Crystal, Space group, Functional, Longitudinal acoustic velocity (polycrystalline average) [km s⁻¹], Polycrystalline transverse sound velocity [km s⁻¹], θ_D^el [K]
Ta2Nb2Pt, Cm, HSE, 4.697, 2.317, 300.2
half-Heusler HfIrBi, -, PET-OMat-S (machine-learned potential), 3.745, 1.950, 230.2
MgLaZnIn, F-43m, MACE-MPA-0 (machine-learned potential), 3.503, 1.836, 210.9
Ti3TaO, Pm-3m, MACE-MPA-0 (machine-learned potential), 5.096, 2.451, 336.8
V6IrNi, Pm-3, MACE-MPA-0 (machine-learned potential), 5.923, 3.199, 450.6
BaMgIn2, Fm-3m, LDA, 2.781, 0.880, 98.78
ordered AlAs0.5P0.5, C222, GGA-PBEsol, 6.655, 3.721, 442.8
Sn3AuN, Pm-3m, GGA-PBEsol, 3.028, 1.087, 132.1